compound, space group, system, theory, remark, result
RuAsP, #10, -, DFT-r2SCAN, the crystal is unstable, energy given off on taking up O2 5.48 eV per molecule
Sc2SiSe, #63, -, r2SCAN+rVV10, -, energy given off on taking up O2 11.33 eV per molecule; mass that the first step takes up as O2 2.0 %
K4CdP2, R-3m, -, DFT-r2SCAN, -, energy given off on taking up O2 8.63 eV per molecule; mass that the first step takes up as O2 19.3 %
chalcopyrite zinc germanium phosphide, #122, -, DFT-r2SCAN, -, energy given off on taking up O2 6.27 eV per molecule; mass that the first step takes up as O2 48.0 %
ordered Mg0.5Hg0.5SnP2, #82, -, DFT-r2SCAN, the crystal is unstable, energy given off on taking up O2 9.90 eV per molecule
KAg2Te2, #139, -, r2SCAN+rVV10, the crystal is unstable, energy given off on taking up O2 5.13 eV per molecule
cuprous chromite, #194, species: O2, DFT-r2SCAN, -, energy given off on taking up O2 2.34 eV per molecule; mass that the first step takes up as O2 5.4 %
Rb2PtTe2, #71, "species: O2, start: crystal", r2SCANh, -, energy given off on taking up O2 3.66 eV per molecule; mass that the first step takes up as O2 6.2 %
Bi2TeS2, R-3m, -, r2SCAN+rVV10, the crystal is unstable, energy given off on taking up O2 4.38 eV per molecule
GaTiN2, #123, species: O2, DFT-r2SCAN, -, energy given off on taking up O2 6.88 eV per molecule; mass that the first step takes up as O2 2.2 %
AlSiP3, #62, -, DFT-r2SCAN, the crystal is unstable, energy given off on taking up O2 9.12 eV per molecule
Co2Ni5, #12, species: O2, DFT-r2SCAN, -, energy given off on taking up O2 4.71 eV per molecule; mass that the first step takes up as O2 7.1 %